DFT results

r2SCAN predicts that an O atom (bonded to 2 In and 1 Zn; 3.20 Å from the defect) at interstitial H (charge -1; as a hydroxyl; nearest metals Ga at 2.3 Å, Zn at 2.4 Å, In at 2.6 Å, Zn at 2.9 Å and In at 3.0 Å) in low-density a-InGaZnO₄ model with ρ = 4.75 g·cm⁻³ (remark: not checked against measurements; a learned potential made the glass; metals trap two of the electrons, and in HSE06 such forms are almost never as stable as charge +1; without the cell's charged background, about 0.2 eV higher per unit of positive charge; with the core hole its sign may differ) has an initial-state O 1s core-level binding energy shift relative to the O average in the defect-free film of 0.02 eV and an initial-state chemical shift of the O 1s XPS binding energy from the same atom's defect-free value of -0.05 eV.